Formula; Space group; System; experiment; Method; Remark; Result
orthorhombic YLuZr2Co2Ni2Al2; #25; -; -; BEEF-vdW; -; near-Fermi-level density of states (DOS, window half-width ≈ 0.4 eV) 0.934 states/eV per atom
(110)-oriented tetragonal Y3ScAg2 surface; #123; thickness t = 10.1 Å; -; rMS-RPBEl; -; work function Φ 2.94 eV
Rb2PdAgF6; I4/mmm; Ca substituting for Rb, 1 in 6; -; HSE; doubtful: a missing or small moment may come from starting with too little spin, or none; substitution energy -2.24 eV
hexagonal ordered Si0.5Ge0.5; #187; -; Si0.5Ge0.5 (alloy, amorphous): optical gap = 1.43 eV (film, hydrogenated a-Si,Ge:H, about 50 at.% Ge, magnetron sputtered, Tauc plot); HSE; -; "calculated largest eigenvalue gap in the neighborhood of the Fermi level 0.864 eV; calculated E_gap (HOMO-LUMO) 0.864 eV"
(001)-oriented beta-TiCu4 surface; -; thickness t = 12.8 Å; -; PBEsol+DMFT; -; "highest long-lived on-site d-electron moment in the paramagnetic (PM) phase 0.258 μ_B; largest equal-time local magnetic moment of any d shell 1.698 μ_B; effective mass enhancement 1.137"
In3N2P; P1; O substituting for N (site 3 of 4), 1 in 8; -; MS0; doubtful: it includes the strain energy of another functional's geometry; substitution energy -2.58 eV
(100)-oriented orthorhombic BaNi2Si surface; #59; thickness t = 10.0 Å; -; DFT-LDA; doubtful: it includes the strain energy of another functional's geometry; surface energy per unit area 1.30 J/m2
Ag3InSn2; Cmcm; (010) surface, 12.8 Å film; -; GGA-PBEsol; -; work function Φ 4.31 eV
(110)-oriented monoclinic Co2Hf3Si4 surface; #12; thickness t = 7.1 Å; -; GGA-PBEsol; -; work function Φ 3.88 eV
(11-20)-oriented rhombohedral GdTlSe2 surface; #166; thickness t = 8.3 Å; -; GGA-PBEsol; -; electron affinity 3.71 eV
tetragonal RbMgBi; #129; -; -; r²SCAN; -; average electron effective mass 0.10 m₀
CaSiO3-walstromite; -; scandium atom occupying a calcium lattice site (Sc_Ca) (site 1 of 3), 1 out of 6; -; r²SCAN-L; -; "calculated largest eigenvalue gap in the neighborhood of the Fermi level 5.168 eV; calculated E_gap (HOMO-LUMO) 0.000 eV"
Hf4BiAsP2; P-6m2; (11-20) surface, 7.5 Å film; -; r²SCAN; -; surface energy per unit area 1.62 J/m2
BaCaCdAs2; Cmc21; (100) surface, 4.4 Å film; -; HSE; -; "avg. NN distance r_NN 2.738 angstrom; extent of the slab's atomic coordinates along the surface normal 6.264 angstrom; shortest interatomic distance 2.579 angstrom"
orthorhombic Nb5Si2P; #69; antimony atom occupying a phosphorus lattice site (Sb_P), 1 out of 4; -; r²SCAN; -; near-Fermi-level density of states (DOS, window half-width ≈ 0.4 eV) 0.495 states/eV per atom
(100)-oriented tetragonal Ag2HgSiSe4 surface; #121; thickness t = 11.7 Å; -; r²SCAN; -; calculated energy gap 1.13 eV
orthorhombic Cu2HgSiSe2Te2; #42; -; -; r²SCAN; -; E_f -0.24 eV atom⁻¹
(010)-oriented monoclinic Co7Ga3 surface; #12; thickness t = 8.1 Å; -; HSE; doubtful: the cells may be in different spin or electronic states, so their differences needn't come from the stated change; work function Φ 4.45 eV
Li2CaAg2As2; R-3m; (10-11) surface, 7.5 Å film; -; SCAN+rVV10; doubtful: it includes the strain energy of another functional's geometry; surface energy per unit area 0.98 J/m2
TiRhAs; Pnma; -; -; r²SCAN; doubtful: the average over energy may be far from the value at the Fermi level itself, and can even change the other way; near-Fermi-level density of states (DOS, window half-width ≈ 0.4 eV) 0.406 states/eV per atom
(101)-oriented tetragonal Mg5Ag4Cu surface; #123; thickness t = 12.6 Å; -; SG4; -; work function Φ 3.68 eV
orthorhombic CaLaCuSSe2; #63; neutral missing copper atom (v_Cu), vs. pure elements, 36 atoms/cell; -; DFT-LDA; doubtful: it includes the strain energy of another functional's geometry; E_f 1.06 eV
triclinic NbS2F2; #2; two-dimensional (2D) nanosheet, thickness of 2 layers; -; DFT-LDA; -; electron affinity 3.94 eV
monoclinic TiCu5Au4; #12; -; -; MACE-MPA-0 (machine-learned potential); -; "S-wave velocity of the polycrystalline material 1.711 km s⁻¹; Debye temperature (elastic) 233.7 K"